DFT results

Q: What does DFT (r2SCAN) give for the boron-bismuth pair (B_Ge–Bi_Ge) in diamond-cubic Ge (Fd-3m) (at the measured lattice, charge 0, C3v symmetry, local vibrational mode: the highest of 2, 2-fold degenerate)?
A: The harmonic vibrational frequency is 561 cm^-1, the harmonic vibrational frequency (64-site supercell, single k-point) is 545 cm^-1 and the harmonic wavenumber ν̃ after ¹¹B → ¹⁰B isotope substitution of the defect boron atom is 587 cm^-1.

Task: estimate the rev-vdW-DF2 result for Ru(C6H6)(tmm) adsorbed on Ru(0001) precovered with 7.5 CO per nm² (1.59 nm² cell, tmm: trimethylenemethane).
Answer: Bader net charge Q_ads 0.24 e, work function change upon adsorption, ΔΦ -0.91 eV and wavenumber of the stiffest harmonic adsorbate mode 3127 cm^-1

Task: estimate the PBE0-D3(BJ)//ωB97X-D3(BJ) result for the gas-phase abstraction Cu(P(CH3)3)(acac) + CH3 → Cu(P(CH2)(CH3)2)(acac) + CH4 (acac: acetylacetonate) (remark: the same calculation in ωB97M-V missed its lab check on activation energies).
Answer: enthalpy barrier at 298 K with respect to the free reactants on the doublet potential energy surface 30.0 kJ mol⁻¹

Task: estimate the HSE06 on r2SCAN geometries result for an O atom (bonded to 1 In and 2 Ga at 1.83 to 2.11 Å) in amorphous oxide with a metal composition of In:Ga:Zn = 3:2:1 (defect-free, quenched sample 5) (remark: such values missed their lab check; a learned potential made the glass).
Answer: ¹⁷O NMR quadrupolar coupling parameter C_Q 5.08 MHz

Task: estimate the HSE06 (partly with r2SCAN force constants) + T-matrix and Boltzmann transport result for titanium at an interstitial site in 2H-AlN (charge +2, 2 unpaired electrons, no free-carrier scattering, 1e20 defects/cm³, averaged over directions) (remark: the same calculation in r2SCAN missed its lab check on dopants that give free carriers; the defect's scattering is probably a little low; leaves out scattering by the defect's spin or reorientation).
Answer: thermal conductivity (lattice part, 200 K) 227 W m-1 K-1, thermal conductivity (lattice part, 400 K) 115 W m-1 K-1 and thermal conductivity (lattice part, 600 K) 81.5 W m-1 K-1

Q: What does HSE06 ΔSCF on r2SCAN geometries give for a metal with a share of the trapped electrons at interstitial H (charge -1; with two electrons trapped on metals) in amorphous oxide with a metal composition of In:Ga:Zn = 2:3:1 (remark: not checked against measurements; a learned potential made the glass; without the cell's charged background, about 0.2 eV higher per unit of positive charge; some sites may ionize in a larger cell; some sites aren't minima in HSE06; some sites include a lasting rearrangement of the glass; most sites are probably less stable than at charge +1)?
A: The ΔE_B(In 3d) relative to the In average in the defect-free film (mean of 33 sites where the atom is In) is -0.57 eV, the In 3d XPS binding-energy shift from the element's average in the defect-free film (lowest of 33 sites occupied by In) is -1.60 eV, the In 3d core-level shift (CLS) from the mean In 3d BE of the defect-free film, maximum across the 33 sites that are In is -0.04 eV, the avg. ΔBE(In 3d) (7 sites bonded to 3 O, vs. mean In BE of the defect-free film) is -0.44 eV, the avg. ΔBE(In 3d) (22 sites bonded to 4 O, vs. mean In BE of the defect-free film) is -0.61 eV and the avg. ΔBE(In 3d) (4 sites bonded to 5 O, vs. mean In BE of the defect-free film) is -0.55 eV.

Q: What does HSE06 on r2SCAN geometries give for an In atom (bonded to 5 O; to 6 O without the defect; 2.52 Å from the defect) at an O vacancy (charge +2; the missing O was bonded to 2 In and 1 Ga; nearest metals Ga at 2.0 Å, In at 2.0 Å, In at 2.5 Å, In at 3.4 Å and In at 3.4 Å) in amorphous In-Ga oxide (In:Ga = 2:1) (remark: such values missed their lab check, which had only other elements; a learned potential made the glass)?
A: The QCC C_Q for In-115 is 300 MHz.

Q: What does PBEsol on r2SCAN geometries give for an extra Ni atom in amorphous SiOₓ with x = 1.5 (Fermi level at mid-gap) (remark: not checked against measurements; the glass is a bond-switching model)?
A: The most stable charge state is 0.00 e.

Q: What does DD-PBE0 on HSE06 geometries give for the niobium-sulfur pair (Nb_Hf–S_O) in m-HfO2 (charge -1, spin 1, on the O site with 3 Hf at a mean 2.08 Å, about C1 symmetry)?
A: The combined contribution of all hafnium atoms to the net spin magnetisation is 0.12 electrons, the combined contribution of all niobium atoms to the net spin magnetisation is 1.43 electrons, the combined contribution of all oxygen atoms to the net spin magnetisation is 0.39 electrons and the combined contribution of all sulfur atoms to the net spin magnetisation is 0.05 electrons.

Task: estimate the ωB97X-D3(BJ) result for gaseous Mo(N(CH3)2)3(CH3) (remark: a ground state's spin is unsure).
Answer: molecular dipole moment 1.34 D

Task: estimate the DFT (r2SCAN) result for a Ga atom (bonded to 4 O at 1.82 to 1.85 Å) in Ga2O3 in the amorphous state (defect-free, quenched sample 6) (remark: such values missed their lab check; a learned potential made the glass).
Answer: nuclear quadrupole coupling constant C_Q of ⁷¹Ga -16.7 MHz and EFG asymmetry parameter η 0.66

Q: What does PBEsol on HSE06 geometries give for C on Si's site next to vanadium (V, which isn't a vacancy) on Si's site in 4H-SiC (P63mc) (4H polytype, charge -1, spin 1, on the quasi-cubic site of Si and the quasi-cubic site of Si, about C1 symmetry)?
A: The combined contribution of all carbon atoms to the net spin magnetisation is 0.12 electrons, the combined contribution of all silicon atoms to the net spin magnetisation is 0.21 electrons and the combined contribution of all vanadium atoms to the net spin magnetisation is 1.67 electrons.

Q: What does RPBE//rev-vdW-DF2 give for CH2CO* on NiSi(010) (Ni/Si termination, cell with b < a < c) (remark: the same calculation in rev-vdW-DF2 missed its lab check on binding energies)?
A: The ΔG of adsorption at 200 °C and a pressure of 10 Pa, harmonic adsorbate model is -0.23 eV, the ΔG of adsorption at 300 °C and a pressure of 10 Pa, harmonic adsorbate model is 0.06 eV and the ΔG of adsorption at 400 °C and a pressure of 10 Pa, harmonic adsorbate model is 0.34 eV.

Q: What does transition-state theory with Eckart tunneling on PW6B95-D3(BJ)//ωB97X-D3(BJ) give for the gas-phase reaction between Ta(CH3)3Cl2 and atomic Br yielding Ta(CH2)(CH3)2Cl2 and HBr by abstraction (remark: not checked against measurements)?
A: The log₁₀ of the second-order rate constant (cm³ molecule⁻¹ s⁻¹) in the infinite-pressure limit at 100 °C is -16.2, the log₁₀ of the second-order rate constant (cm³ molecule⁻¹ s⁻¹) in the infinite-pressure limit at 200 °C is -15.1, the log₁₀ of the second-order rate constant (cm³ molecule⁻¹ s⁻¹) in the infinite-pressure limit at 300 °C is -14.3 and the log₁₀ of the second-order rate constant (cm³ molecule⁻¹ s⁻¹) in the infinite-pressure limit at 400 °C is -13.8.

Q: What does ωB97M-V//ωB97X-D3(BJ) give for the gas-phase ion-pair formation e⁻ + SbH2(SMe) → SbH2⁻ + SMe⁺ (rearranged) + e⁻ (remark: not checked against measurements)?
A: The thermochemical threshold E_th(0 K) is 8.87 eV.

Task: estimate the DFT (r2SCAN) result for molybdenum at an interstitial site in zircon (ZrSiO4) (in the lowest form on its migration path) (remark: the supercell may bias an open shell's anisotropy; not checked against measurements).
Answer: lowest principal value of the defect elastic dipole, q = +2, Fermi energy at the valence-band maximum (expansion positive) 12.1 eV, intermediate principal double-force moment of the defect (elastic dipole, positive = expansive), charge +2, Fermi level at the top of the valence band 13.7 eV and largest principal value of the elastic dipole tensor in charge state +2 with the Fermi level at the VBM (positive for lattice expansion) 26.1 eV

Q: What does DFT (r2SCAN) give for heavily doped CdTe (F-43m) with 6.25% substitution of Te by As ([As] = 9.0×10²⁰ cm⁻³) (periodic array of neutral dopants, at the undoped r2SCAN+rVV10 lattice, no spin-orbit coupling) (remark: the same calculation in HSE06 missed its lab check)?
A: The calculated bandgap shift upon doping, measured between the host-like band edges is -0.095 eV.

Task: estimate the r2SCAN+rVV10 result for the etch step (*Ge)2(*SiCl)GeCl → the surface without it + GeCl2(g) (GeCl2 leaving, with its neighbour's Cl; once the site has reacted with 1 Cl2) on adsorbate-free Si0.5Ge0.5(100)-p(2×2) (buckled dimers) (1.22 nm² cell) (remark: for the first to leave a perfect terrace; one random arrangement of the alloy).
Answer: zero-point correction to the reaction energy to the separated products -0.10 eV

Q: What does DFT (r2SCAN) give for F diffusion along the coincidence interface of Rh(111) with bcc Ta(110) (matched at 6:5 surface cells, rotated by 19.5°, Ta strained by -0.4% and -2.4%) (remark: this method missed its lab check; an idealized interface; metastable, as the host can rebuild around the defect; may depend on the cell's width; the defect probably lies lower away from the interface)?
A: The activation energy in the easiest direction minus the bulk value is -1.86 eV and the activation energy in the easiest direction minus the bulk value, plus the segregation energy is -3.33 eV.

Q: What does DFT (r2SCAN) give for an ordered substitutional alloy with Y occupying 1/8 of the In sites in InP (F-43m) (neutral In7YP8 cell of symmetry F-43m, in tension along [111], other stresses relaxed)?
A: The true axial stress σ_t under 1% tensile strain is 0.89 GPa, the true axial stress σ_t under 2.5% tensile strain is 2.25 GPa, the true axial stress σ_t under 5% tensile strain is 4.50 GPa, the true axial stress σ_t under 7.5% tensile strain is 6.63 GPa, the true axial stress σ_t under 10% tensile strain is 8.52 GPa and the true axial stress σ_t under 12.5% tensile strain is 10.0 GPa.

Q: What does HISS give for indium at the tin position in rutile SnO2 (net spin 2 μB at charge +1 and 1 μB at charge 0) (remark: such barriers missed their lab check, and real ones can be far lower)?
A: The classical e⁻ capture barrier (CCD curve crossing, q_initial = +1) is 0.48 eV, the Marcus barrier for electron capture in charge state +1 is 0.51 eV, the ΔE_b for hole capture, q = 0 (classical, from potential energy curves along the configuration coordinate) is 0.04 eV and the Marcus activation energy for hole capture by the defect in charge state 0 is 0.04 eV.

Task: estimate the optB88-vdW//rev-vdW-DF2 result for the reaction C2H2* → CHC* + H* on Al-terminated D023-ZrAl3(110) (remark: not checked against measurements).
Answer: Δ_rE for separately adsorbed species 0.78 eV

Q: What does hybrid DFT (HSE06) give for nickel at an interstitial site in hafnon (HfSiO4) (remark: a lower state may be missing; this method missed its lab check on levels)?
A: The photoluminescence linewidth at 300 K for recombination of a conduction-band electron with the defect in charge state +2 is 0.80 eV.

Q: What does DFT (r2SCAN) give for osmium impurity atoms dissolved in cubic TaC (Fm-3m) (rich limits set by the pure elements or spontaneous vacancies, ignoring other compounds) (remark: this method missed its lab check)?
A: The Ta-rich equilibrium activation enthalpy of diffusion via V_Ta, with its most stable site as the zero of energy is 7.00 eV, the activation energy for C-vacancy-mediated diffusion at equilibrium under Ta-rich conditions, referenced to the most stable site is 5.70 eV, the activation energy for Ta-vacancy-mediated diffusion at equilibrium under C-rich conditions, referenced to the most stable site is 6.37 eV and the C-rich equilibrium activation enthalpy of diffusion via V_C, with its most stable site as the zero of energy is 7.59 eV.